Relaxed structures from a DFT study of these cases:
- HfCl4 adsorbed on a full inhibitor layer of (dimethylamino)dimethyl(3,3,3-trifluoropropyl)silane (bound by SiMe2(C2H4CF3)(NMe2) + H* → SiC5H10F3* + C2H7N; 2.1 per nm²) on amorphous SiO2 with 4.1 OH per nm²
- the reaction O-H* + HfCl4 → O-HfCl3* + HCl at a full inhibitor layer of (dimethylamino)dimethyl(3,3,3-trifluoropropyl)silane (bound by SiMe2(C2H4CF3)(NMe2) + H* → SiC5H10F3* + C2H7N; 2.1 per nm²) on amorphous SiO2 with 4.1 OH per nm²
- the reaction O-[C5H10F3Si]* + HfCl4 → O-HfCl3* + [C5H10F3Si]Cl at a full inhibitor layer of (dimethylamino)dimethyl(3,3,3-trifluoropropyl)silane (bound by SiMe2(C2H4CF3)(NMe2) + H* → SiC5H10F3* + C2H7N; 2.1 per nm²) on amorphous SiO2 with 4.1 OH per nm²
- HfCl4 adsorbed on a full inhibitor layer of (dimethylamino)dimethyl(3,3,3-trifluoropropyl)silane (bound by SiMe2(C2H4CF3)(NMe2) + H* → SiC5H10F3* + C2H7N; 2.1 per nm²), less one molecule per cell, on amorphous SiO2 with 4.1 OH per nm²
- the reaction O-H* + HfCl4 → O-HfCl3* + HCl at a full inhibitor layer of (dimethylamino)dimethyl(3,3,3-trifluoropropyl)silane (bound by SiMe2(C2H4CF3)(NMe2) + H* → SiC5H10F3* + C2H7N; 2.1 per nm²), less one molecule per cell, on amorphous SiO2 with 4.1 OH per nm²
- the reaction O-[C5H10F3Si]* + HfCl4 → O-HfCl3* + [C5H10F3Si]Cl at a full inhibitor layer of (dimethylamino)dimethyl(3,3,3-trifluoropropyl)silane (bound by SiMe2(C2H4CF3)(NMe2) + H* → SiC5H10F3* + C2H7N; 2.1 per nm²), less one molecule per cell, on amorphous SiO2 with 4.1 OH per nm²

They can include metastable forms and reference structures, such as a clean host or a free molecule. Learned potentials proposed many of the starting structures, and made any amorphous part.

A slab (C10Cl4F6H30HfO60Si31), relaxed in r2SCAN+rVV10 with the first 34 atoms held:
142
Lattice="12.0481 0 0 -0.1842 12.0409 0 0 0 27.5" pbc="T T F"
H 6.495 8.504 6
H 1.397 2.37 6.221
H 5.891 4.253 6.189
H 11.44 11.547 6.235
O 0.269 11.591 6.618
O 0.771 2.226 6.933
O 8.161 3.645 7.092
H 10.633 4.226 7.212
Si 6.606 3.958 7.436
Si 6.571 8.685 7.449
Si 0.771 0.764 7.654
O 7.192 10.182 7.743
H 2.94 4.14 7.884
Si 9.444 3.98 8.027
O 5.941 2.668 8.148
O 7.549 7.546 8.092
O 5.076 8.57 8.086
O 2.237 0.405 8.21
O 6.488 5.182 8.481
O 9.145 0.083 8.704
O 11.695 0.874 8.784
O 9.067 5.368 8.81
O 3.884 10.753 8.875
O 9.703 2.679 8.951
Si 7.654 6.183 8.968
Si 7.948 10.878 9
Si 3.326 0.06 9.347
Si 10.2 1.178 9.301
Si 4.285 9.267 9.312
O 8.806 9.659 9.647
O 2.968 8.441 9.835
O 6.863 11.426 10.101
O 5.329 9.28 10.562
O 2.308 11.819 10.685
Si 3.025 4.303 9.334
O 3.023 5.898 9.473
O 4.475 1.163 9.662
Si 5.372 2.511 9.668
O 4.392 3.744 9.994
O 1.81 3.618 10.163
O 7.32 6.454 10.524
Si 2.851 7.027 10.586
O 6.564 2.618 10.786
O 10.355 1.08 10.902
Si 9.188 9.472 11.215
O 1.413 6.791 11.303
O 10.676 10.015 11.446
O 11.751 3.255 11.572
O 4.134 7.042 11.589
Si 1.322 3.325 11.681
O 9.015 7.961 11.737
Si 7.094 11.481 11.71
Si 10.502 2.312 11.938
O 9.083 3.148 11.86
Si 4.972 8.409 11.925
O 7.993 0.843 12.028
Si 7.616 2.404 12.002
Si 7.667 7.086 11.968
Si 2.011 0.3 12.131
O 8.154 10.341 12.1
O 1.987 1.934 12.209
O 0.308 11.856 12.321
O 6.409 7.97 12.514
O 1.692 4.584 12.667
Si 11.444 10.603 12.734
O 5.842 11.381 12.725
Si 1.158 6.132 12.772
O 3.995 9.26 12.882
O 7.948 5.96 13.072
O 0.32 9.38 13.232
O 2.734 11.605 13.243
O 10.784 1.783 13.437
O 11.694 6.145 13.365
O 7.101 2.747 13.495
H 9.333 3.897 13.609
H 5.139 5.866 13.718
O 1.923 7.185 13.762
O 10.366 11.21 13.808
Si 3.359 10.291 13.965
Si 1.136 8.513 14.336
Si 5.93 11.326 14.388
Si 10.276 0.641 14.457
H 4.868 4.312 14.501
O 9.32 4.252 14.508
C 4.807 5.392 14.644
Si 8.565 5.693 14.552
F 3.599 2.217 14.719
H 7.999 10.425 14.697
O 8.754 0.969 14.819
H 3.758 5.665 14.778
Si 7.385 1.883 14.876
Si 11.274 6.554 14.918
O 9.68 6.817 14.922
O 2.27 9.515 14.889
O 7.063 10.292 14.858
O 4.532 10.759 14.942
O 6.229 0.774 14.971
F 1.701 1.307 15.239
H 1.778 3.916 15.204
O 0.01 7.935 15.339
H 5.957 8.345 15.509
C 2.711 2.127 15.723
O 7.445 5.635 15.696
H 0.034 0.845 15.803
O 11.124 0.693 15.878
O 11.732 5.407 15.928
C 2.171 3.468 16.121
H 7.625 3.715 16.101
Si 5.844 5.956 16.078
O 7.284 2.814 16.169
H 3.037 4.059 16.424
C 5.661 7.768 16.385
H 4.623 8.022 16.618
F 3.292 1.462 16.718
Cl 9.561 9.999 16.711
H 0.302 2.754 16.962
H 2.357 6.487 16.987
C 1.117 3.436 17.225
H 6.282 8.115 17.214
H 5.329 3.915 17.363
Si 0.33 5.125 17.433
C 5.49 4.965 17.624
C 1.62 6.419 17.794
H 1.17 7.407 17.911
Cl 0.827 11.744 17.999
Hf 10.543 11.673 18.011
H 4.554 5.341 18.054
H 1.549 3.07 18.161
H 7.539 4.644 18.295
Cl 9.525 1.582 18.409
H 10.232 4.413 18.404
C 6.599 5.052 18.673
C 11.007 5.131 18.677
H 10.552 6.123 18.745
H 2.155 6.188 18.719
H 6.791 6.082 18.983
F 6.051 2.974 19.667
H 11.365 4.865 19.674
C 6.271 4.277 19.922
Cl 10.28 10.633 20.061
F 5.16 4.752 20.529
F 7.271 4.345 20.821

A slab (C10Cl4F6H30HfO60Si31), relaxed in r2SCAN+rVV10 with the first 34 atoms held:
142
Lattice="12.0481 0 0 -0.1842 12.0409 0 0 0 27.5" pbc="T T F"
H 6.495 8.504 6
H 1.397 2.37 6.221
H 5.891 4.253 6.189
H 11.44 11.547 6.235
O 0.269 11.591 6.618
O 0.771 2.226 6.933
O 8.161 3.645 7.092
H 10.633 4.226 7.212
Si 6.606 3.958 7.436
Si 6.571 8.685 7.449
Si 0.771 0.764 7.654
O 7.192 10.182 7.743
H 2.94 4.14 7.884
Si 9.444 3.98 8.027
O 5.941 2.668 8.148
O 7.549 7.546 8.092
O 5.076 8.57 8.086
O 2.237 0.405 8.21
O 6.488 5.182 8.481
O 9.145 0.083 8.704
O 11.695 0.874 8.784
O 9.067 5.368 8.81
O 3.884 10.753 8.875
O 9.703 2.679 8.951
Si 7.654 6.183 8.968
Si 7.948 10.878 9
Si 3.326 0.06 9.347
Si 10.2 1.178 9.301
Si 4.285 9.267 9.312
O 8.806 9.659 9.647
O 2.968 8.441 9.835
O 6.863 11.426 10.101
O 5.329 9.28 10.562
O 2.308 11.819 10.685
Si 3.018 4.309 9.33
O 3.024 5.903 9.477
O 4.47 1.163 9.658
Si 5.363 2.512 9.665
O 4.379 3.742 9.99
O 1.793 3.634 10.151
O 7.317 6.452 10.522
Si 2.851 7.03 10.59
O 6.532 2.609 10.795
O 10.362 1.108 10.903
Si 9.186 9.468 11.215
O 1.407 6.807 11.303
O 10.675 10.013 11.445
O 11.725 3.307 11.554
O 4.126 7.044 11.605
Si 1.294 3.341 11.664
O 9.013 7.958 11.743
Si 7.103 11.489 11.711
O 9.04 3.174 11.759
Si 10.457 2.38 11.913
Si 4.976 8.408 11.926
O 7.982 0.856 12.043
Si 7.61 2.426 11.993
Si 7.671 7.067 11.968
Si 2.008 0.314 12.124
O 8.164 10.349 12.101
O 1.959 1.948 12.189
O 0.312 11.857 12.325
O 6.415 7.958 12.511
O 1.679 4.595 12.661
Si 11.436 10.614 12.729
O 5.864 11.351 12.74
Si 1.154 6.144 12.767
O 3.996 9.277 12.871
O 7.966 5.918 13.051
O 0.301 9.385 13.238
O 2.741 11.631 13.243
O 10.765 1.829 13.404
O 11.691 6.164 13.37
O 7.105 2.765 13.492
O 1.919 7.192 13.768
O 10.362 11.239 13.8
Si 3.366 10.31 13.954
Si 1.139 8.529 14.33
Si 10.284 0.684 14.421
Si 5.947 11.31 14.4
O 9.359 4.241 14.516
Si 8.576 5.671 14.526
F 3.669 2.463 14.576
H 7.993 10.39 14.727
O 8.779 1.004 14.856
Si 7.393 1.902 14.863
H 4.57 6.645 14.876
Si 11.251 6.603 14.901
O 9.653 6.847 14.89
O 2.267 9.536 14.877
O 7.059 10.259 14.909
O 4.536 10.764 14.945
O 6.264 0.762 14.966
H 5.633 8.063 14.962
H 1.722 4.04 15.091
F 1.822 1.471 15.157
H 10.04 4.136 15.191
O 0.01 7.953 15.343
C 2.808 2.339 15.6
O 7.413 5.61 15.637
C 5.108 7.313 15.555
H 0.108 0.947 15.675
O 11.208 0.784 15.805
O 11.623 5.427 15.941
C 2.212 3.659 15.99
H 7.366 3.803 16
O 7.28 2.849 16.148
H 3.052 4.324 16.205
H 4.374 7.843 16.168
F 3.441 1.716 16.591
Si 6.328 6.419 16.624
Cl 9.743 10.133 16.734
H 2.33 6.663 16.795
H 0.476 2.838 16.997
H 5.131 4.298 16.963
H 7.645 8.431 17.129
C 1.248 3.593 17.173
Si 0.383 5.236 17.398
C 5.462 5.101 17.63
C 1.64 6.584 17.639
C 7.269 7.586 17.708
H 1.172 7.56 17.78
H 4.556 5.573 18.027
Hf 10.679 11.886 17.962
Cl 0.958 11.96 17.965
H 1.777 3.292 18.082
H 8.121 7.102 18.191
Cl 9.669 1.825 18.281
H 7.086 3.882 18.424
H 2.229 6.365 18.535
H 6.626 7.991 18.494
H 10.382 4.511 18.578
C 6.258 4.495 18.785
C 11.17 5.244 18.753
H 10.711 6.234 18.831
F 4.861 2.586 18.949
H 6.668 5.264 19.443
C 5.405 3.603 19.646
H 11.625 5.017 19.719
Cl 10.371 10.965 20.065
F 4.372 4.283 20.203
F 6.108 3.064 20.658

A slab (C10F6H30O60Si31), relaxed in r2SCAN+rVV10 with the first 34 atoms held:
137
Lattice="12.0481 0 0 -0.1842 12.0409 0 0 0 27.5" pbc="T T F"
H 6.495 8.504 6
H 1.397 2.37 6.221
H 5.891 4.253 6.189
H 11.44 11.547 6.235
O 0.269 11.591 6.618
O 0.771 2.226 6.933
O 8.161 3.645 7.092
H 10.633 4.226 7.212
Si 6.606 3.958 7.436
Si 6.571 8.685 7.449
Si 0.771 0.764 7.654
O 7.192 10.182 7.743
H 2.94 4.14 7.884
Si 9.444 3.98 8.027
O 5.941 2.668 8.148
O 7.549 7.546 8.092
O 5.076 8.57 8.086
O 2.237 0.405 8.21
O 6.488 5.182 8.481
O 9.145 0.083 8.704
O 11.695 0.874 8.784
O 9.067 5.368 8.81
O 3.884 10.753 8.875
O 9.703 2.679 8.951
Si 7.654 6.183 8.968
Si 7.948 10.878 9
Si 3.326 0.06 9.347
Si 10.2 1.178 9.301
Si 4.285 9.267 9.312
O 8.806 9.659 9.647
O 2.968 8.441 9.835
O 6.863 11.426 10.101
O 5.329 9.28 10.562
O 2.308 11.819 10.685
Si 3.015 4.3 9.329
O 3.029 5.896 9.461
O 4.471 1.162 9.656
Si 5.362 2.512 9.664
O 4.379 3.742 9.989
O 1.797 3.618 10.154
O 7.311 6.457 10.52
Si 2.861 7.023 10.572
O 6.53 2.616 10.791
O 10.355 1.1 10.901
Si 9.178 9.473 11.221
O 1.415 6.798 11.274
O 11.721 3.295 11.548
O 10.658 10.011 11.497
O 4.133 7.037 11.59
O 9.035 3.175 11.744
Si 1.289 3.321 11.665
O 8.999 7.963 11.75
Si 7.091 11.503 11.707
Si 10.448 2.372 11.912
Si 4.972 8.403 11.922
O 7.97 0.864 12.035
Si 7.605 2.437 11.992
Si 7.661 7.067 11.967
Si 1.997 0.293 12.132
O 8.144 10.35 12.11
O 1.947 1.927 12.2
O 0.307 11.822 12.337
O 6.409 7.959 12.519
O 1.681 4.583 12.65
Si 1.164 6.132 12.732
O 5.843 11.364 12.726
Si 11.419 10.605 12.789
O 3.996 9.264 12.875
O 7.957 5.921 13.05
O 11.689 6.179 13.303
O 0.262 9.36 13.312
O 2.725 11.606 13.257
O 10.749 1.82 13.393
O 7.09 2.78 13.486
O 1.931 7.17 13.739
O 10.364 11.227 13.877
Si 3.366 10.291 13.963
Si 1.148 8.484 14.347
H 7.886 10.262 14.271
Si 5.938 11.337 14.385
Si 10.286 0.706 14.457
O 9.345 4.2 14.455
Si 8.589 5.635 14.507
O 8.741 0.989 14.796
Si 7.385 1.905 14.851
Si 11.28 6.526 14.858
O 9.685 6.792 14.891
O 2.283 9.491 14.888
O 7.128 10.347 14.859
O 4.546 10.749 14.946
O 6.219 0.791 14.957
F 3.096 1.97 14.999
F 4.601 3.536 14.985
H 10.12 4.103 15.022
H 5.53 8.016 14.964
H 2.21 4.417 15.13
H 4.577 6.527 15.078
O 0.062 7.839 15.379
O 7.435 5.592 15.634
C 3.607 2.982 15.724
C 5.118 7.28 15.657
O 11.221 0.943 15.765
O 11.648 5.252 15.771
H 7.316 3.788 16.008
C 2.57 4.012 16.078
O 7.364 2.832 16.161
H 4.404 7.806 16.296
H 0.953 2.612 16.379
H 11.12 0.347 16.509
H 3.094 4.815 16.603
Si 6.496 6.537 16.648
H 7.953 8.523 16.645
F 4.18 2.439 16.813
C 1.424 3.444 16.912
Si 0.109 4.718 17.267
C 7.584 7.835 17.408
H 10.242 3.163 17.495
H 5.285 4.558 17.453
H 1.605 6.65 17.681
H 1.81 3.041 17.855
C 5.825 5.37 17.948
H 8.445 7.398 17.92
C 10.67 3.974 18.091
H 7.024 8.428 18.137
H 9.895 4.733 18.228
C 0.784 6.167 18.216
H 7.555 4.111 18.345
H 0.014 6.925 18.38
H 5.084 5.928 18.533
C 6.871 4.769 18.884
H 10.909 3.572 19.078
H 1.158 5.852 19.193
H 7.464 5.541 19.381
F 5.525 2.917 19.499
C 6.259 3.938 19.978
F 7.205 3.405 20.78
F 5.441 4.667 20.771

A slab (C10F6H30O60Si31), relaxed in r2SCAN+rVV10 with the first 34 atoms held:
137
Lattice="12.0481 0 0 -0.1842 12.0409 0 0 0 27.5" pbc="T T F"
H 6.495 8.504 6
H 1.397 2.37 6.221
H 5.891 4.253 6.189
H 11.44 11.547 6.235
O 0.269 11.591 6.618
O 0.771 2.226 6.933
O 8.161 3.645 7.092
H 10.633 4.226 7.212
Si 6.606 3.958 7.436
Si 6.571 8.685 7.449
Si 0.771 0.764 7.654
O 7.192 10.182 7.743
H 2.94 4.14 7.884
Si 9.444 3.98 8.027
O 5.941 2.668 8.148
O 7.549 7.546 8.092
O 5.076 8.57 8.086
O 2.237 0.405 8.21
O 6.488 5.182 8.481
O 9.145 0.083 8.704
O 11.695 0.874 8.784
O 9.067 5.368 8.81
O 3.884 10.753 8.875
O 9.703 2.679 8.951
Si 7.654 6.183 8.968
Si 7.948 10.878 9
Si 3.326 0.06 9.347
Si 10.2 1.178 9.301
Si 4.285 9.267 9.312
O 8.806 9.659 9.647
O 2.968 8.441 9.835
O 6.863 11.426 10.101
O 5.329 9.28 10.562
O 2.308 11.819 10.685
Si 3.023 4.3 9.333
O 3.017 5.895 9.473
O 4.473 1.165 9.662
Si 5.37 2.513 9.667
O 4.394 3.748 9.991
O 1.816 3.601 10.159
O 7.322 6.453 10.525
Si 2.848 7.026 10.584
O 6.556 2.624 10.788
O 10.34 1.074 10.899
Si 9.189 9.482 11.218
O 1.407 6.795 11.294
O 11.74 3.25 11.537
O 10.663 10.035 11.485
O 4.133 7.042 11.586
Si 1.309 3.314 11.673
O 9.017 7.969 11.736
Si 7.088 11.487 11.709
Si 10.49 2.313 11.926
O 9.071 3.153 11.852
Si 4.972 8.406 11.924
O 7.976 0.849 12.029
Si 7.606 2.412 12.006
Si 7.674 7.086 11.965
Si 2.007 0.291 12.135
O 8.146 10.343 12.109
O 1.974 1.927 12.22
O 0.309 11.844 12.333
O 6.412 7.964 12.513
O 1.669 4.579 12.654
O 5.843 11.363 12.73
Si 1.143 6.127 12.756
Si 11.43 10.615 12.783
O 4 9.256 12.887
O 7.978 5.964 13.066
O 11.672 6.155 13.337
O 0.291 9.375 13.276
O 2.729 11.594 13.251
O 10.781 1.791 13.411
H 5.206 5.5 13.386
O 7.087 2.76 13.496
H 9.318 3.851 13.635
O 1.913 7.172 13.753
O 10.386 11.229 13.881
Si 3.363 10.284 13.973
H 4.909 4.038 14.328
C 4.833 5.126 14.34
Si 1.129 8.492 14.348
H 7.935 10.301 14.348
H 3.773 5.391 14.39
Si 5.94 11.326 14.393
Si 10.304 0.693 14.507
O 9.296 4.223 14.526
Si 8.551 5.668 14.556
O 8.759 1.019 14.8
Si 7.384 1.891 14.877
F 3.46 1.956 14.923
Si 11.284 6.505 14.909
O 2.272 9.494 14.892
O 7.127 10.344 14.869
O 4.542 10.753 14.949
O 6.225 0.779 14.965
O 9.684 6.76 14.98
H 5.83 8.223 15.126
H 1.178 3.156 15.185
O 0.018 7.881 15.357
O 7.373 5.62 15.649
O 11.792 5.311 15.838
Si 5.715 5.855 15.801
H -0.008 0.636 15.932
F 1.942 0.79 15.947
O 11.106 0.863 15.891
C 2.68 1.949 16.018
H 2.475 4.025 15.985
C 5.414 7.672 15.97
H 4.343 7.882 16.016
C 1.803 3.167 16.082
H 7.58 3.717 16.128
O 7.263 2.807 16.185
H 5.874 8.088 16.869
F 3.48 1.814 17.081
H 5.096 3.879 17.131
C 0.956 3.251 17.35
C 5.16 4.949 17.34
H 0.301 2.38 17.42
Si 11.941 4.801 17.411
H 9.778 3.631 17.464
H 4.139 5.296 17.543
H 1.727 6.369 17.947
H 9.599 5.314 17.998
C 10.238 4.428 18.054
H 1.606 3.234 18.231
C 0.745 6.144 18.373
H 0.167 7.07 18.367
H 7.004 4.708 18.465
C 6.021 5.17 18.58
H 6.176 6.231 18.794
H 10.261 4.101 19.096
H 0.899 5.848 19.413
F 5.194 3.246 19.69
C 5.401 4.57 19.813
F 4.198 5.127 20.092
F 6.176 4.753 20.9

A slab (C10F6H30O60Si31), relaxed in r2SCAN+rVV10 with the first 34 atoms held:
137
Lattice="12.0481 0 0 -0.1842 12.0409 0 0 0 27.5" pbc="T T F"
H 6.495 8.504 6
H 1.397 2.37 6.221
H 5.891 4.253 6.189
H 11.44 11.547 6.235
O 0.269 11.591 6.618
O 0.771 2.226 6.933
O 8.161 3.645 7.092
H 10.633 4.226 7.212
Si 6.606 3.958 7.436
Si 6.571 8.685 7.449
Si 0.771 0.764 7.654
O 7.192 10.182 7.743
H 2.94 4.14 7.884
Si 9.444 3.98 8.027
O 5.941 2.668 8.148
O 7.549 7.546 8.092
O 5.076 8.57 8.086
O 2.237 0.405 8.21
O 6.488 5.182 8.481
O 9.145 0.083 8.704
O 11.695 0.874 8.784
O 9.067 5.368 8.81
O 3.884 10.753 8.875
O 9.703 2.679 8.951
Si 7.654 6.183 8.968
Si 7.948 10.878 9
Si 3.326 0.06 9.347
Si 10.2 1.178 9.301
Si 4.285 9.267 9.312
O 8.806 9.659 9.647
O 2.968 8.441 9.835
O 6.863 11.426 10.101
O 5.329 9.28 10.562
O 2.308 11.819 10.685
Si 3.015 4.299 9.33
O 3.013 5.894 9.473
O 4.469 1.164 9.657
Si 5.362 2.513 9.665
O 4.382 3.745 9.989
O 1.8 3.606 10.152
O 7.316 6.453 10.522
Si 2.853 7.026 10.581
O 6.53 2.611 10.793
O 10.351 1.099 10.9
Si 9.179 9.476 11.221
O 1.411 6.804 11.296
O 11.72 3.295 11.544
O 10.655 10.025 11.497
O 4.131 7.038 11.594
Si 1.287 3.321 11.663
O 9.007 7.964 11.748
Si 7.091 11.5 11.708
O 9.033 3.173 11.756
Si 10.448 2.37 11.914
Si 4.975 8.403 11.922
O 7.968 0.86 12.048
Si 7.602 2.433 11.998
Si 7.67 7.067 11.966
Si 2.001 0.295 12.13
O 8.144 10.348 12.11
O 1.944 1.93 12.211
O 0.313 11.828 12.345
O 6.414 7.956 12.513
O 1.682 4.58 12.65
O 5.845 11.356 12.728
Si 1.163 6.129 12.753
Si 11.416 10.616 12.791
O 3.999 9.263 12.876
O 7.971 5.925 13.053
O 2.738 11.609 13.245
O 11.695 6.153 13.346
O 0.261 9.366 13.302
O 10.756 1.818 13.389
O 7.077 2.779 13.489
O 1.925 7.175 13.756
O 10.377 11.247 13.886
Si 3.37 10.295 13.961
Si 1.142 8.497 14.347
H 7.907 10.254 14.307
Si 5.947 11.324 14.387
Si 10.299 0.723 14.487
O 9.329 4.207 14.502
Si 8.581 5.65 14.522
F 3.612 2.15 14.688
O 8.767 1.048 14.838
Si 7.383 1.915 14.861
Si 11.277 6.539 14.891
H 4.588 6.614 14.867
O 9.68 6.8 14.909
H 5.57 8.09 14.906
O 2.276 9.509 14.884
O 7.121 10.315 14.861
O 4.547 10.754 14.947
O 6.249 0.771 14.964
H 1.4 3.417 15.037
H 10.075 4.099 15.105
O 0.049 7.868 15.379
C 5.097 7.325 15.523
O 7.408 5.613 15.628
F 2.076 0.991 15.704
H 0.037 0.705 15.842
C 2.858 2.117 15.798
O 11.147 0.919 15.851
C 2.019 3.356 15.936
H 2.715 4.2 15.9
O 11.646 5.302 15.86
H 7.312 3.814 15.999
H 4.343 7.826 16.136
O 7.258 2.859 16.155
Si 6.377 6.518 16.59
F 3.675 1.919 16.838
H 7.804 8.505 16.799
H 0.46 2.537 17.19
C 1.164 3.373 17.201
H 5.074 4.514 17.159
H 2.151 6.479 17.199
Si 0.203 4.966 17.383
C 7.396 7.773 17.5
C 5.542 5.31 17.75
C 1.336 6.34 17.916
H 0.814 7.294 18.007
H 8.229 7.315 18.038
H 1.799 3.245 18.085
H 10.131 3.962 18.131
H 4.723 5.866 18.223
H 6.787 8.321 18.224
H 7.161 4.007 18.403
C 10.79 4.75 18.507
H 10.21 5.673 18.578
C 6.422 4.688 18.832
H 1.783 6.101 18.884
F 4.936 2.885 19.239
H 6.954 5.448 19.409
H 11.094 4.47 19.518
C 5.622 3.885 19.822
F 4.712 4.651 20.472
F 6.408 3.332 20.766

A slab (C10F6H30O60Si31), relaxed in r2SCAN+rVV10 with the first 34 atoms held:
137
Lattice="12.0481 0 0 -0.1842 12.0409 0 0 0 27.5" pbc="T T F"
H 6.495 8.504 6
H 1.397 2.37 6.221
H 5.891 4.253 6.189
H 11.44 11.547 6.235
O 0.269 11.591 6.618
O 0.771 2.226 6.933
O 8.161 3.645 7.092
H 10.633 4.226 7.212
Si 6.606 3.958 7.436
Si 6.571 8.685 7.449
Si 0.771 0.764 7.654
O 7.192 10.182 7.743
H 2.94 4.14 7.884
Si 9.444 3.98 8.027
O 5.941 2.668 8.148
O 7.549 7.546 8.092
O 5.076 8.57 8.086
O 2.237 0.405 8.21
O 6.488 5.182 8.481
O 9.145 0.083 8.704
O 11.695 0.874 8.784
O 9.067 5.368 8.81
O 3.884 10.753 8.875
O 9.703 2.679 8.951
Si 7.654 6.183 8.968
Si 7.948 10.878 9
Si 3.326 0.06 9.347
Si 10.2 1.178 9.301
Si 4.285 9.267 9.312
O 8.806 9.659 9.647
O 2.968 8.441 9.835
O 6.863 11.426 10.101
O 5.329 9.28 10.562
O 2.308 11.819 10.685
Si 3.015 4.299 9.33
O 3.013 5.894 9.473
O 4.469 1.164 9.657
Si 5.362 2.513 9.665
O 4.381 3.745 9.989
O 1.8 3.606 10.152
O 7.316 6.453 10.522
Si 2.853 7.026 10.581
O 6.53 2.611 10.793
O 10.351 1.099 10.9
Si 9.179 9.475 11.221
O 1.411 6.804 11.295
O 11.719 3.295 11.544
O 10.655 10.024 11.498
O 4.131 7.038 11.593
Si 1.287 3.321 11.663
O 9.006 7.964 11.748
Si 7.091 11.5 11.708
O 9.032 3.172 11.756
Si 10.447 2.369 11.913
Si 4.975 8.403 11.922
O 7.967 0.86 12.048
Si 7.602 2.433 11.999
Si 7.669 7.067 11.967
Si 2.001 0.295 12.13
O 8.144 10.348 12.11
O 1.943 1.929 12.212
O 0.313 11.826 12.345
O 6.413 7.957 12.513
O 1.682 4.58 12.65
O 5.845 11.356 12.728
Si 1.163 6.128 12.751
Si 11.416 10.615 12.792
O 3.997 9.262 12.875
O 7.969 5.925 13.054
O 2.738 11.609 13.246
O 11.694 6.154 13.342
O 0.259 9.364 13.305
O 10.756 1.818 13.389
O 7.076 2.779 13.489
O 1.926 7.175 13.754
O 10.377 11.247 13.887
Si 3.37 10.294 13.961
Si 1.142 8.495 14.348
H 7.907 10.256 14.308
Si 5.946 11.323 14.387
Si 10.298 0.723 14.487
O 9.327 4.205 14.5
Si 8.58 5.648 14.522
F 3.609 2.172 14.691
O 8.765 1.046 14.836
H 4.603 6.601 14.842
Si 7.382 1.914 14.861
Si 11.277 6.536 14.888
O 9.68 6.798 14.908
H 5.564 8.089 14.906
O 2.275 9.508 14.884
O 7.121 10.316 14.861
O 4.546 10.752 14.947
O 6.247 0.771 14.963
H 1.391 3.426 15.046
H 10.081 4.101 15.094
O 0.051 7.863 15.38
C 5.094 7.313 15.511
O 7.409 5.61 15.631
F 2.077 1.002 15.7
H 0.035 0.709 15.842
C 2.854 2.13 15.8
O 11.645 5.292 15.849
O 11.145 0.92 15.851
C 2.009 3.364 15.945
H 2.699 4.213 15.914
H 7.316 3.812 16.002
H 4.324 7.799 16.117
O 7.259 2.856 16.156
Si 6.371 6.514 16.585
F 3.672 1.93 16.84
H 7.802 8.497 16.792
H 0.468 2.517 17.201
C 1.153 3.368 17.21
H 5.066 4.512 17.153
H 2.072 6.492 17.305
Si 0.152 4.938 17.386
C 7.383 7.775 17.496
C 5.533 5.308 17.745
H 10.075 3.872 18.021
C 1.23 6.328 17.985
H 8.207 7.321 18.05
H 1.79 3.256 18.094
H 0.684 7.27 18.063
H 4.713 5.866 18.215
H 6.767 8.334 18.205
H 7.143 3.997 18.406
C 10.699 4.665 18.444
H 10.095 5.574 18.511
C 6.408 4.684 18.831
H 1.641 6.089 18.969
F 4.903 2.9 19.244
H 6.946 5.443 19.405
H 10.965 4.368 19.461
C 5.601 3.893 19.825
F 4.702 4.67 20.475
F 6.383 3.333 20.768
